{"compound": "Ge substituting for Al at the Σ5 (310)[001] symmetric tilt grain boundary in RhAl with the CsCl structure", "system": "one solute atom per 0.84 nm²", "method": "RPBE", "remark": "not checked against measurements", "segregation energy from a substitutional site in bulk RhAl (negative if bound) (most stable site) [eV]": -0.67}